| Crystal | Case | Method | Remark | log10 of the effective defect diffusivity in cm²/s at 100 °C, Fermi level at the conduction band minimum, including trapping at charge -1 | log10 of the effective defect diffusivity in cm²/s at 200 °C, Fermi level at the conduction band minimum, including trapping at charge -1 | log10 of the effective defect diffusivity in cm²/s at 300 °C, Fermi level at the conduction band minimum, including trapping at charge -1 | log10 of the effective defect diffusivity in cm²/s at 400 °C, Fermi level at the conduction band minimum, including trapping at charge -1 |
|---|---|---|---|---|---|---|---|
| amorphous indium germanium oxide (In:Ge = 5:1 in atomic ratio) with interstitial hydrogen | sample-averaged value | HISS + transition-state theory with r²SCAN prefactors | a learned potential made the glass; the activation energy is too high, to judge by measurements on In-Ga-Zn oxides | -17.6 | -14.2 | -12.0 | -10.5 |
| amorphous gallium zinc oxide (Ga:Zn = 1:5 in atomic ratio) with interstitial hydrogen | N = 150 atoms, sample 2 | HISS + transition-state theory with r²SCAN prefactors | a learned potential made the glass; the activation energy is too high, to judge by measurements | -23.2 | -18.4 | -15.3 | -13.0 |